Simulation summary

When a two-dimensional crystal of orthorhombic MoTaS4 [Pmmn] (2-layer) is calculated with PBE+D3(BJ), the mean density of states in a window of roughly ±0.2 eV centred on E_F is 0.442 states/eV per atom. When tetragonal HfGeZr2O8 [P-42m] is calculated with PBE, the V/N is 11 Å3/atom. When monoclinic ordered Ge0.5Si0.5O2 [C2] is calculated with r2SCAN, the V/N is 17 Å3/atom. We ran PET-MAD-S 1.6+D3(BJ) (machine-learned potential) on the orthorhombic KO4Cl(0 0 1) surface [Pnma] (3.6 Å slab) and found that its specific surface energy is 0.2 J/m^2. We ran WC on the nickel(0 0 1) surface (6.9 Å slab) and found that its mean density of states in a window of roughly ±0.2 eV centred on E_F is 1.775 states/eV per atom, its spin polarization near the Fermi level is -81.02 % and its max. atomic spin moment m_s is 0.734 μB. We ran PBEsol on the (11-20) surface of CdHgTe2 [P3m1] (4.6 Å film) and found that its CBM depth below vacuum is 3.4 eV. We ran MACE-MPA-0 (machine-learned potential) on hexagonal Cr3Ag2Se6Te [P-62m] and found that its E_f is -0.3 eV atom⁻¹. Experimentally, Al2O3 (amorphous) has an electron affinity of 3 eV. We ran PBE on the rhombohedral alumina(11-20) surface [R3m] (10.6 Å slab) and found that its CBM depth below vacuum is 3.1 eV.